Within r²SCAN, TlNbF6 [R-3] is found to have a theoretical density of 5.27 g/cm³ and an E_coh of 4.82 eV per atom.